Simulation summary

We ran HSE06 on cubic PbTiO3 (at 2.5 GPa) and found that its calculated bandgap is 2.68 eV.